* monoclinic As2Se3 (P21/c), Zr on As's site, on the 4e site with 3 Se neighbours at a mean 2.42 Å: HSE06 hybrid DFT (remark: this charge state isn't settled) Zr–Se nearest-neighbour bond length for charge +1 2.57 angstrom, off-centre displacement of the Zr atom at charge +1 0.73 angstrom, Zr–Se nearest-neighbour bond length for charge 0 2.60 angstrom, off-centre displacement of the Zr atom at charge 0 0.78 angstrom, Zr–Se nearest-neighbour bond length for charge -1 2.62 angstrom, off-centre displacement of the Zr atom at charge -1 0.73 angstrom
* α-GeSe, Zr substitutional on Ge: HSE06 hybrid DFT Zr–Se nearest-neighbour bond length for charge +2 2.75 angstrom, off-centre displacement of the Zr atom at charge +2 0.75 angstrom, Zr–Se nearest-neighbour bond length for charge +1 2.70 angstrom, off-centre displacement of the Zr atom at charge +1 0.51 angstrom, Zr–Se nearest-neighbour bond length for charge 0 2.70 angstrom, off-centre displacement of the Zr atom at charge 0 0.54 angstrom
* zinc-blende ZnSe (F-43m), Zr on Zn's site: r2SCAN meta-GGA Zr–Se nearest-neighbour bond length for charge +1 2.61 angstrom, off-centre displacement of the Zr atom at charge +1 0.08 angstrom, Zr–Se nearest-neighbour bond length for charge 0 2.62 angstrom, off-centre displacement of the Zr atom at charge 0 0.01 angstrom